Computed values

Q: What does transition-state theory on ωB97M-V//r2SCAN+rVV10 give for the reaction B(C2H5)3(g) + NH2* → NH(B(C2H5)2)* + C2H6(g) (exchange with a surface group; the two bonds swap partners) at a surface Ga atom on otherwise clean GaN(10-10) surface (N-H at a neighbouring site, 1.32 nm² periodic surface cell) (remark: not checked against measurements)?
A: The decadic logarithm of the kinetic constant in 1/s for an intermediate crossing the barrier at 700 °C is 6.6, the decadic logarithm of the kinetic constant in 1/s for an intermediate crossing the barrier at 900 °C is 7.7 and the decadic logarithm of the kinetic constant in 1/s for an intermediate crossing the barrier at 1100 °C is 8.5.

Task: estimate the ωB97M-V/SMD//B3LYP-D4 result for TS4 for the aqueous cleavage of the Si-N bond in the SiF3-NHSiH3 cluster model of silicon nitride by H3PO4 (1 further explicit water, etchant at 1 mol/L, associative path; at this point: Si-N breaks and 2 H transfers).
Answer: bond order (Wiberg) of the Si–N linkage to the departing fragment 0.04, IAO-derived charge of the silicon center 2.03 e and IAO charge q(N) of the leaving atom -1.02 e

Task: estimate the rev-vdW-DF2 result for the surface reaction SiH3Cl(ads) → SiH2Cl(ads) + H(ads) on Co/Si-terminated CoSi(100) initially covered with CH2CHCH2 at 3.4 per nm² (lateral cell area: 1.17 nm²) (remark: this method missed its lab check on clean surfaces' barriers; the layer rearranges into a higher form than its reference, and a lower one may exist; it may split as it lands).
Answer: intrinsic activation energy of the surface step, from the adsorbed reactant 0.16 eV

Q: What does optB86b-vdW give for a bilayer of GaSe-type GaInTe2 (Te-In-Ga-Te from the bottom) on GaSe-type GaInTe2 (Te-Ga-In-Te from the bottom) in AbbA BaaB stacking (stacking sequence read from the bottom up, capital letters denote anions) (remark: not checked against measurements)?
A: The calculated band gap Eg is 0.9 eV.

Task: estimate the PBEsol + Landauer transport result for O at the grain boundary of a Σ5 (001) twist bicrystal of fcc Rh (interstitial solute, N/A = 2.77 nm⁻²) (remark: the same calculation in r2SCAN missed its lab check on pure metals' clean boundaries; may not be converged).
Answer: excess specific resistance relative to the clean boundary -0.007 fΩ m², area-specific resistance 0.414 fΩ m², 1 − T̄ (T̄ = mean electron transmission probability) 49.5 % and G/A (Landauer) 1.194 ×10¹⁵ S/m²

Task: estimate the r2SCAN+rVV10 result for a C atom (bonded to 3 H and N; C-N 1.45 Å; one of 9 alike) of intact adsorbed Ta(NMe2)5 on hydroxylated (-111) face of monoclinic-phase ZrO2 bearing 4.5 bridging OH groups per square nanometer (coverage 0.75 × 10¹⁴ cm⁻²) (remark: at best metastable, as a reacted form is lower; a bond of the surface opens).
Answer: d_min(C–H) 1.09 Å, length of the longest carbon–hydrogen bond 1.11 Å and vertical distance above the highest heavy atom of the adsorbate-free surface 3.0 Å

Task: estimate the BEEF-vdW on rev-vdW-DF2 geometries result for an ordered monolayer of the carboxylic acid C3H6O2 (R-COOH → RCOO* + ½ H2, R = ethyl) on bare Ta(110) surface (Γ = 5.21 molecules nm⁻², 2/cell) (remark: not checked against measurements; a carboxylate has bent over, and binds through its carbon too).
Answer: per-molecule reaction energy ΔEr (from the uncoated surface and gaseous reactant, ΔEr < 0 favorable) -2.73 eV

Q: What does r2SCAN molecular dynamics give for one impact of a neutral 5 eV F atom on amorphous SiO2 with 1.4 free OH per nm² (incident along the normal, on a line that passes 0.34 Å from O 0.6 Å below the top and 1.46 Å from Si 1.2 Å below the top, slab at 0 K) (remark: one trajectory, not a mean; a learned potential made the glass)?
A: The maximum depth d_max of F below the topmost host atom (negative above it) is 0.15 Å, the closest-approach distance r_min of the projectile to any hydrogen atom is 1.90 Å, the closest-approach distance r_min of the projectile to any oxygen atom is 1.47 Å and the closest-approach distance r_min of the projectile to any silicon atom is 1.38 Å.

Task: estimate the HSE06 on r2SCAN+rVV10 geometries result for Se-doped 2H-MoS2 (P63/mmc) with 2.08% of S sites substituted (7.7×10²⁰ cm⁻³) (ordered uncharged dopants in a bulk layered crystal, r2SCAN+rVV10-optimized lattice of the undoped material, spin-orbit effects ignored) (remark: not checked against measurements).
Answer: impurity potential seen by electrons 0.00 eV from EC at a crystal momentum transfer of 1.32 Å⁻¹ (rms matrix element × V_cell) 22 eV Å³

Task: estimate the PBEsol with a finer k-mesh on r2SCAN+rVV10 geometries result for a polar o-phase (Pca21) Hf0.5Zr0.5O2 (111) layer between two grounded Ir (111) contacts (6 cation planes thick, ordered alloy, fcc Ir strained to fit the film, abrupt single-domain model, polarization counted from cubic fluorite, with 1/2 O removed and 1/2 N added for each outermost cation at its top interface, at the bottom electrode) (remark: the same calculation in r2SCAN+rVV10 missed its lab check; includes any change in the interface's bonding).
Answer: electron barrier change ΔΦn upon polarization switching (away from the electrode minus toward it) -0.17 eV

Q: What does optB88-vdW on rev-vdW-DF2 geometries give for an ordered monolayer of the sulfonic acid C12H26O3S (R-SO3H → RSO3* + H*, R = dodecyl, H* on a surface anion) on clean rutile GeO2 (110) surface (Γ = 3.74 molecules nm⁻², 2/cell) (remark: not checked against measurements; sensitive to the slab's thickness)?
A: The per-molecule reaction energy ΔEr (from the uncoated surface and gaseous reactant, ΔEr < 0 favorable) is -3.44 eV.

Q: What does RPBE at r2SCAN's lattice give for La on Hf's site next to interstitial H in monoclinic HfO2 (P21/c) (charge 0, C1 symmetry, local vibrational mode: the 2nd highest of 2, a bend or wag of H across its bond to O)?
A: The mode frequency (harmonic) is 904 cm-1.

Task: estimate the HISS + transition-state theory with a kT/h prefactor result for an O vacancy near the interface of HfO2/SiO2 on the Si(110) substrate (0.5 Å into the amorphous SiO2 from interface 1, the upper (110) face of Si against SiO2, total charge 0, reaction: Si-Si + H2O → Si-OH + H-Si) (remark: one path at one site in one model; more than one step, with one saddle converged; not checked against measurements).
Answer: decadic logarithm of the forward rate constant in 1/s, corrected for zero-point energy, at 125 °C -27.8, decadic logarithm of the forward rate constant in 1/s, corrected for zero-point energy, at 400 °C -10.9, common logarithm of the zero-point-corrected back-reaction rate in s⁻¹ at 125 °C -38.3 and common logarithm of the zero-point-corrected back-reaction rate in s⁻¹ at 400 °C -17.1

Q: What does r²SCAN give for an added Li atom in a-Hf41Si11N48 (relaxed from the largest voids, site-averaged) (remark: this method missed its lab check; a learned potential made the glass; single hops understate the barrier to diffusion)?
A: The smallest single-jump activation barrier is 1.34 eV and the solution energy at the saddle point of the lowest-barrier hop, relative to bulk Li is 0.90 eV.

Task: estimate the r2SCAN+rVV10 result for O2 adsorbed on a free monolayer of MoSe2 (coverage 0.66 per nm², intact) (remark: at best metastable, as a reacted form is lower in r2SCAN+rVV10).
Answer: E_def,surf 0.00 eV, adsorbate preparation energy 0.00 eV, interaction energy between the deformed adsorbate and the deformed surface -0.11 eV, nonlocal dispersion contribution to the adsorption energy -0.08 eV, change in zero-point energy upon adsorption 0.01 eV and harmonic wavenumber of the highest-frequency adsorbate mode 1619 cm-1

Task: estimate the HSE06 on r2SCAN+rVV10 geometries result for t-HfO2:Er (P42/nmc) with 6.25% Er on the cation sublattice and 1.56% charge-compensating V_O on the O sublattice (film constrained in plane to the (111) net of the polar phase, biaxially strained by +2%, own lowest-energy orientation, alloy modeled by one Hf30Er2O63 SQS) (remark: the same calculation in r2SCAN+rVV10 missed its lab check; the tetragonal cell is distorted, and is tetragonal only on average).
Answer: energy difference from the polar Pca2_1 film, E − E_film(Pca2_1) 16.0 meV per formula unit

Q: What does PBEsol on r2SCAN geometries give for Rh migration by the vacancy mechanism in TiC (Fm-3m) (on C's site, paired with a vacancy of C) (remark: not checked against measurements)?
A: The impurity–vacancy binding energy (positive if attractive) is 0.46 eV.

Q: What does rev-vdW-DF2//r2SCAN+rVV10 give for AlEt3 adsorbed on hydroxylated wurtzite ZnO(0001), with 5.6 bridging OH per nm² (coverage 0.92 per nm², reacted: split into AlC4H10 (on O) and C2H5 (on Zn), 1 Al-C bond opened) (remark: not checked against measurements; the slab has an unscreened polarization field; counts from the monomer, though the vapour can be largely dimers; other products may be lower)?
A: The E_ads for reactive adsorption from the gas phase (negative if exothermic) is -3.17 eV.

Q: What does HSE give for Sr on Zn's site in MgZn7Se8 (F-43m) (an ordered alloy, on the 4b site with 4 Se neighbours at a mean 2.47 Å)?
A: The single stable charge state of the dopant is 0.00 e.

Q: What does rev-vdW-DF2 give for the reaction NH3* + Br* → NH2* + HBr* on Si/Ti-terminated C54-TiSi2(131) (axes a < b < c) (remark: this method missed its lab check)?
A: The activation barrier from reactants adsorbed at infinite separation is 2.17 eV.

Task: estimate the r2SCAN ΔSCF on r2SCAN+rVV10 geometries result for an I atom (bonded to 3 Ir of the surface) of reacted TiI4 (split into I3Ti (on Ir and O) and I (on Ir)) on Ir(111) with one fcc-bound O atom per four top-layer Ir atoms (2×2 periodicity) (coverage 0.98 × 10¹⁴ cm⁻²) (remark: its lab check passed, but had no case like this; other products may be lower).
Answer: binding energy of the I 3d5/2 photoemission line (zero at the Fermi level, calibrated using one measured line) 619.72 eV

Task: estimate the LDA on r2SCAN+rVV10 geometries result for a shorted thin-film capacitor of wurtzite-structured Al0.67Sc0.33N(0001) with Ti-terminated TiN(111) as top and bottom electrodes (8 cation planes thick, ordered alloy with zigzag chains of the rarer cation, rock-salt TiN strained to fit the film, single domain, with Si in place of all the outermost cations at its top interface, polarized toward the top interface) (remark: not checked against measurements; the electrode is strained by up to 5.6%).
Answer: E⊥ in the film (normal to the film plane, negative if opposing P) 6.2 MV/cm

Task: estimate the r2SCAN with HSE06 band edges result for a Pb-on-Al substitution in ordered In0.5Al0.5P (P-4m2, tetragonal) (remark: spin-orbit coupling matters here, and is left out; this method missed its lab check).
Answer: (+/0) CTL above the VBM 1.39 eV, (+/0) CTL below the CBM 0.88 eV, (0/-) CTL above the VBM 1.80 eV and (0/-) CTL below the CBM 0.46 eV

Q: What does rev-vdW-DF2 give for an ordered monolayer of the alkyne C12H5F17 (R-C≡CH → RCC* + ½ H2, R = 1H,1H,2H,2H-perfluorodecyl) on bare Co(0001) surface (Γ = 3.81 molecules nm⁻², 2/cell)?
A: The count of tail torsion angles in the gauche state is 0 per cell, the average number of molecule–surface bonds is 6 per molecule and the average length of the bonds between the molecule's carbon and surface cobalt is 2.00 Å.

Q: What does r²SCAN give for an O vacancy with added H and F near the interface of nitrided SiO2 on the polar faces of 4H-SiC (0.9 Å into nitrided a-SiO2 from interface 1 (Si-face 4H-SiC(0001)/SiO2)) (remark: one site in one model; not checked against measurements)?
A: The passivation reaction energy (negative if exothermic) exchanging atoms with H2 molecules and F2 molecules (Fermi level at mid-gap of 4H-SiC) is -5.44 eV and the passivation reaction energy (negative if exothermic) from HF (Fermi level at mid-gap of 4H-SiC) is -2.62 eV.

Q: What does HISS + transition-state theory with a kT/h prefactor give for an N vacancy near the interface of pseudomorphic Al0.25Ga0.75N on GaN(0001) (3.5 Å into the Al0.25Ga0.75N from interface 1, the Ga face, (0001), of GaN against Al0.25Ga0.75N, total charge +1, reaction: the N vacancy + H2 → 2 H on its cations) (remark: one path at one site in one model; the H2 is bound to the site; not checked against measurements)?
A: The common logarithm of the zero-point-corrected back-reaction rate in s⁻¹ at 125 °C is -12.5 and the common logarithm of the zero-point-corrected back-reaction rate in s⁻¹ at 400 °C is -1.9.

Q: What does PBEsol on r2SCAN+rVV10 geometries give for a shorted thin-film capacitor of wurtzite-structured Al0.86B0.14N(0001) with V-terminated VN(111) as top and bottom electrodes (8 cation monolayers, zigzag-chain minority-cation order, rs-VN epitaxially strained to the film, single-domain state) (remark: not checked against measurements; an interface reacted; sensitive to spin)?
A: The E⊥ in the film (normal to the film plane, negative if opposing P) is 1.2 MV/cm.

Q: What does TASK give for Zn on Hf's site near the interface of amorphous HfO2 on amorphous In3GaZn2O8 (1.7 Å into the amorphous HfO2 from interface 2, at a site bonded to 6 O) (remark: one site in one model; involves a charge at which the stack's own anions bond to each other; the same calculation in HSE06 missed its lab check)?
A: The effective correlation energy U (negative for negative-U behavior), charge state 0 is 0.54 eV.

Q: What does ωB97M-V/C-PCM//B3LYP-D4 give for the aqueous oxidation of the Si-Ge bond of SiH2(GeH3)-GeH3 (a cluster model of SiGe) by HO2⁻ (no further explicit waters, etchant at 1 mol/L, multistep oxidation) (remark: this method missed its lab check; no saddle was found, so a constrained structure stands in for it; with so few waters the separated reactants lie too high, so the etchant seems too reactive)?
A: The Gibbs free energy of the first transition state (Si-O bond formation) relative to the separated reactants at 25 °C is 28.3 kJ/mol.

Q: What does rev-vdW-DF2//r2SCAN+rVV10 give for the reaction O-H* + O-Ge(OH)3* → (O)2Ge(OH)2* + H2O (condensation; following O-H* + GeCl4 → O-GeCl3* + HCl and then O-GeCl3* + H2O → O-GeCl2(OH)* + HCl and then O-GeCl2(OH)* + H2O → O-GeCl(OH)2* + HCl and then O-GeCl(OH)2* + H2O → O-Ge(OH)3* + HCl; the grafted Ge is bonded to one O and two OH of the surface) on α-Al2O3(0001) hydroxylated to 15.3 bridging OH/nm² (lateral cell size 1.37 nm²) (remark: not checked against measurements)?
A: The ΔE‡_rev (adsorbed products → TS) is 0.49 eV.

Task: estimate the HSE result for an Ir-on-Cd substitution in wurtzite CdS (P6_3mc, hexagonal).
Answer: full width at half maximum of the emission band at 300 K for electron capture at charge +1 0.38 eV

Task: estimate the r²SCAN result for an In atom (bonded to 6 O; 3.82 Å from the defect) at an O vacancy (charge +2; the missing O was bonded to 3 In and 1 Zn; nearest metals In at 2.3 Å, In at 2.3 Å, Zn at 2.5 Å, In at 2.5 Å and Ga at 3.4 Å) in amorphous mixed oxide of indium, gallium and zinc in the atomic proportions 3:2:1 (remark: such values missed their lab check, which had only other elements; a learned potential made the glass; includes a lasting rearrangement of the glass).
Answer: nuclear quadrupole interaction constant C_Q(¹¹⁵In) -104 MHz and ηQ 0.52